Calculated properties

- Li8N2Se (I41md), Mg on Li's site, site 8b at 0 0.15 0.19, in the growth that favours it most: r²SCAN with HSE06 band edges (remark: further charges may be stable) formation energy for E_F in the middle of the band gap 0.44 eV
- ordered Ga₀.₅Al₁.₅O₃ (P1̄), Si-for-Al substitution, site 2i at 0.2 0.7 0.18, in the growth that favours it most: r²SCAN with HSE06 band edges (remark: further charges may be stable) formation energy for E_F in the middle of the band gap -0.12 eV
- NaBr·2H₂O (P2₁/c), vacant H site, site 4e at 0.37 0.51 0.24, in the growth that favours it most: r²SCAN+rVV10 with HSE06 band edges formation energy for E_F in the middle of the band gap 1.14 eV
- ordered Mg₀.₅Zn₀.₅O (Pmc2₁), Tm-for-Zn substitution, in the growth that favours it most: r²SCAN with HSE06 band edges formation energy for E_F in the middle of the band gap 0.02 eV
- Cs₃Tb₂DyS₆ (C2/m), Tb-on-Dy antisite, in the growth that favours it most: r²SCAN+rVV10 with HSE06 band edges formation energy for E_F in the middle of the band gap -0.01 eV
- CaCuSb (P63/mmc), V on Cu's site, in the growth that favours it most: r²SCAN with HSE06 band edges formation energy for E_F in the middle of the band gap 1.50 eV
- tetragonal KBH₄, Sr-for-K substitution, in equilibrium with the phases into which the crystal would decompose: r²SCAN with HSE06 band edges formation energy for E_F in the middle of the band gap 0.21 eV
- LaSb₃Te₆ (P2₁/m), F-for-Te substitution, site 2e at 0.6 0.25 0.92, in the growth that favours it most: r²SCAN+rVV10 with HSE06 band edges formation energy for E_F in the middle of the band gap 1.44 eV
- rhombohedral MoS₂, S self-interstitial, in the growth that favours it most: r²SCAN+rVV10 with HSE06 band edges formation energy for E_F in the middle of the band gap 3.07 eV
- ZnBeTe₂ (Pmn2₁), Te self-interstitial, in the growth that favours it most: r²SCAN+rVV10 with HSE06 band edges formation energy for E_F in the middle of the band gap 2.77 eV
- MgPdPt₂O₆ (Cmmm), Er-for-Pd substitution, in equilibrium with the phases into which the crystal would decompose: r²SCAN with HSE06 band edges (remark: further charges may be stable) formation energy for E_F in the middle of the band gap 3.39 eV
- BaTb₂S₄ (Pnma), Tb-on-Ba antisite, in the growth that favours it most: r²SCAN+rVV10 with HSE06 band edges formation energy for E_F in the middle of the band gap -0.36 eV
- K₃Au₃Sb₂ (R3̄m), Ba-for-Au substitution, in the growth that favours it most: r²SCAN+rVV10 with HSE06 band edges (remark: further charges may be stable) formation energy for E_F in the middle of the band gap 2.14 eV
- BaSnF₄ (P4/nmm), vacant F site, site 2c at 0.25 0.25 0.81, in the growth that favours it most: r²SCAN+rVV10 with HSE06 band edges formation energy for E_F in the middle of the band gap 0.08 eV
- Ag₂SnSe₃ (Imm2), Cr-for-Sn substitution, in the growth that favours it most: r²SCAN+rVV10 with HSE06 band edges formation energy for E_F in the middle of the band gap 1.32 eV
- Na₂MgSi₅O₁₂ pyroxene, Li-for-Mg substitution, in the growth that favours it most: r²SCAN with HSE06 band edges formation energy for E_F in the middle of the band gap 0.06 eV